Simulation summary

Cd3SiO5 in P4/nmm was studied in r²SCAN, where its ρ equals 6.35 g/cm3, its formation energy with respect to competing phases equals 1 meV/atom and its E_coh equals 4.34 eV per atom.
intermetallic MgRh2Bi in P4/nmm was studied in GGA-PBEsol, where its ρ equals 9.35 g/cm3, its formation energy with respect to competing phases equals 247 meV/atom and its N(EF) equals 0.72 per eV per atom.
Within r²SCAN, Hf3GeO8 in P-43m (no spin) is found to have a ρ of 9.60 g/cm3 and an E_coh of 7.13 eV per atom.
Ca3Y2SiS4 in C2/m was studied in r²SCAN, where its ρ equals 3.21 g/cm3, its formation energy with respect to competing phases equals 121 meV/atom and its E_coh equals 5.11 eV per atom.
KCa7GaSn6Te7O42 in P3 was studied in r2SCAN+rVV10, where its ρ equals 5.16 g/cm3, its formation energy with respect to competing phases equals 43 meV/atom and its E_coh equals 4.76 eV per atom.
Within r²SCAN, barium tin arsenide (BaSnAs2) in I-42d is found to have a ρ of 5.29 g/cm3, a formation energy with respect to competing phases of 46 meV/atom and an E_coh of 3.50 eV per atom.
Cd3Sn2TeI4Br4 in P-3m1 was studied in r2SCAN+rVV10, where its ρ equals 5.44 g/cm3, its formation energy with respect to competing phases equals 38 meV/atom and its E_coh equals 2.51 eV per atom.
Within r2SCANh, LiMg5Nb5O17(SO4) in Cc is found to have a ρ of 3.70 g/cm3 and a formation energy with respect to competing phases of 95 meV/atom.
silver sulfide (Ag2S) in Pn-3m was studied in r2SCAN+rVV10, where its ρ equals 5.34 g/cm3, its formation energy with respect to competing phases equals 105 meV/atom and its E_coh equals 3.14 eV per atom. Experiment gives Ag2S (P21/c) a cohesive energy of 3.03 eV per atom (heats of formation). Experiment gives Ag2S (argentite/acanthite) a density of 7.3 g/cm³.
intermetallic ZrIn3 in I4/mmm was studied in r²SCAN, where its ρ equals 8.08 g/cm3, its formation energy with respect to competing phases equals -7 meV/atom, its E_coh equals 3.56 eV per atom and its N(EF) equals 0.32 per eV per atom.
In3Se4S in Cm was studied in r2SCAN+rVV10, where its ρ equals 5.33 g/cm3, its formation energy with respect to competing phases equals 65 meV/atom, its E_coh equals 3.32 eV per atom and its N(EF) equals 0.36 per eV per atom.
Sn4B2O11 in P2/c was studied in r²SCAN, where its ρ equals 5.73 g/cm3, its formation energy with respect to competing phases equals 68 meV/atom and its E_coh equals 5.33 eV per atom.
ordered Mg0.8Zn0.2O in C2/m was studied in r²SCAN, where its ρ equals 4.32 g/cm3, its formation energy with respect to competing phases equals 18 meV/atom and its E_coh equals 4.94 eV per atom.
Within r²SCAN, zirconium osmium silicide (Zr8Os13Si3) in P-3m1 is found to have a ρ of 13.88 g/cm3, a formation energy with respect to competing phases of 102 meV/atom, an E_coh of 7.39 eV per atom and a N(EF) of 0.90 per eV per atom.
Within r2SCAN+rVV10, TcB3O8 in P21 is found to have a ρ of 2.95 g/cm3 and an E_coh of 6.09 eV per atom.
tungsten selenide (WSe) in P63/m was studied in r²SCAN, where its ρ equals 8.84 g/cm3, its formation energy with respect to competing phases equals 169 meV/atom, its E_coh equals 5.54 eV per atom and its N(EF) equals 0.46 per eV per atom.
Within r²SCAN, hafnium ruthenium germanide (Hf2RuGe2) in Cmmm is found to have a ρ of 11.71 g/cm3, a formation energy with respect to competing phases of 374 meV/atom, an E_coh of 5.75 eV per atom and a N(EF) of 0.36 per eV per atom.
Within r²SCAN, Ta12C11Sb in P-3m1 is found to have a ρ of 14.12 g/cm3, a formation energy with respect to competing phases of 41 meV/atom, an E_coh of 8.21 eV per atom and a N(EF) of 0.27 per eV per atom.
Within r2SCAN+rVV10, Sc3MgN in Pm-3m is found to have a ρ of 3.15 g/cm3, a formation energy with respect to competing phases of -1 meV/atom, an E_coh of 4.77 eV per atom and a N(EF) of 0.78 per eV per atom.
Within r²SCAN, YHf5Zr10O29Cl in P1 is found to have a ρ of 7.00 g/cm3 and an E_coh of 7.39 eV per atom.
LiAgHgSnS4 in I-4 was studied in r²SCAN, where its ρ equals 4.91 g/cm3, its formation energy with respect to competing phases equals -2 meV/atom and its E_coh equals 3.09 eV per atom.
Within r²SCAN, MoAlB MAB phase is found to have a ρ of 6.41 g/cm3, a formation energy with respect to competing phases of -44 meV/atom, an E_coh of 5.61 eV per atom and a N(EF) of 0.22 per eV per atom. When it is measured, the density is 6.373 g/cm³.
Within r²SCAN, niccolite (NiAs) is found to have a ρ of 7.88 g/cm3, an E_coh of 4.05 eV per atom and a N(EF) of 0.46 per eV per atom. Measurements on NiAs (P63/mmc) find a density of 7.776 g/cm³ (niccolite, 298 K, X-ray diffraction).
Within HSE06, Li4La2BeSiO8 in P-42m is found to have a ρ of 4.61 g/cm3 and a formation energy with respect to competing phases of 85 meV/atom.
Sc2HfPt3SnSb2 in P-4m2 was studied in r2SCAN+rVV10, where its ρ equals 10.62 g/cm3, its formation energy with respect to competing phases equals 1 meV/atom and its E_coh equals 5.95 eV per atom.
nickel aluminum silicide (Ni2Al3Si) in I4/mmm was studied in r²SCAN, where its ρ equals 4.18 g/cm3, its formation energy with respect to competing phases equals 185 meV/atom, its E_coh equals 4.47 eV per atom and its N(EF) equals 0.31 per eV per atom.
Sr2CuNi2V3O12 in C2/c was studied in r2SCAN+U, where its ρ equals 4.64 g/cm3 and its formation energy with respect to competing phases equals 45 meV/atom.
Sc4SiN3 in P63/mmc was studied in r²SCAN, where its ρ equals 3.93 g/cm3, its formation energy with respect to competing phases equals 70 meV/atom, its E_coh equals 6.18 eV per atom and its N(EF) equals 0.14 per eV per atom.
Within r2SCAN+U+rVV10, CuSi2O5 in Pnma is found to have a ρ of 3.57 g/cm3 and a formation energy with respect to competing phases of 62 meV/atom.
TiTaC2 in I41/amd was studied in r²SCAN, where its ρ equals 9.86 g/cm3, its formation energy with respect to competing phases equals -4 meV/atom, its E_coh equals 7.85 eV per atom and its N(EF) equals 0.27 per eV per atom.
sodium titanium tantalum nitride (NaTi2TaN4) in P63/mmc was studied in r²SCAN, where its ρ equals 7.02 g/cm3, its formation energy with respect to competing phases equals 40 meV/atom, its E_coh equals 6.18 eV per atom and its N(EF) equals 0.02 per eV per atom.
Within r²SCAN, Cu2ZnSiS4 in Cmcm is found to have a ρ of 3.83 g/cm3, a formation energy with respect to competing phases of 57 meV/atom and an E_coh of 3.84 eV per atom. Experimentally, Cu2ZnSiS4 (β, orthorhombic) has a density of 3.981 g/cm³ (180 K, X-ray density).